Calculated properties

formula, system, method, remark, shortest Hf-O bond length between adsorbate and surface [Å], shortest N-Ti bond length between adsorbate and surface [Å], largest change in d(Hf–N) from the free to the adsorbed molecule [Å], largest change in d(C–N) from the free to the adsorbed molecule [Å], largest change in d(C–H) from the free to the adsorbed molecule [Å]
Hf(NMe2)4 adsorbed on bare anatase TiO2(001), "coverage 0.78 per nm², intact", r2SCAN+rVV10, "the real surface's reconstruction is left out; the surface is metastable, as it has a lower form; at best metastable, as a reacted form is lower in r2SCAN+rVV10; a bond of the surface opens", 2.13, 2.05, 0.334, 0.040, -0.011